Simulation summary

formula; theory; remark; acceptor transition level relative to the VBM [eV]
cubic GaN crystal with 10^16 magnesium atoms per cubic centimeter, grown at 1000 °C and anion share 0.8 in a hydrogen ambient of 10^−1 bar and subsequently heat-treated at 800 °C; VASP (PBEsol with hybrid band edges); hydrogen from H2 or its compound with the anion, whichever gives it the lower chemical potential; 0.127